DFT results

Within PBEsol+SOC, TaRuNiZn (F-43m) is found to have a calculated Eg of 0.00 eV.